Computed values

Task: estimate the optB86b-vdW result for Ga3AlPAs3 [Pmm2, #25] (+3% biaxial strain in the (001) plane, other dimensions held).
Answer: calculated E_gap 0.38 eV